DFT results

| Crystal | Space group | Theory | Remark | net magnetization [μ_B/atom] |
|---|---|---|---|---|
| TiAu4 | No. 87 | r2SCAN | - | 0.00 |
| ordered MgSn0.5Si0.5P2 | No. 82 | r2SCAN+rVV10 | - | 0.00 |
| V2Os3Al | No. 123 | r2SCAN | - | 0.00 |
| Cs2AlHF4 | P4/mmm | r2SCAN | - | 0.00 |
| BiInO4 | P2/c | HSE06 | - | 0.00 |
| Ag2GeTeO6 | R3 | r2SCAN | - | 0.00 |
| Ti3N2 | R-3c | r2SCAN | - | 0.00 |
| NdNiB5O10 | No. 14 | r2SCAN | 4f moments left out; the magnetic order is undecided | 0.12 |